Computed values

Formula & Symmetry & System & Theory & Result \\
\hline
Cs₂LaBiTe₄ & P2/m, no. 10 & - & vdW-DF-cx & hole effective mass m_h* harmonically averaged over directions 0.541 m₀ \\
Mo₃Au₂ & I4/mmm, no. 139 & at the lattice parameters of Ta₃Au₂ & HSE & lowest zone-centre optic mode frequency (negative when imaginary) 77.11 cm⁻¹ \\